Simulation summary

RuSi (Pm-3m), Ti on Ru's site | optB86b-vdW on r²SCAN geometries | local magnetic moment on Ti 0 Bohr magnetons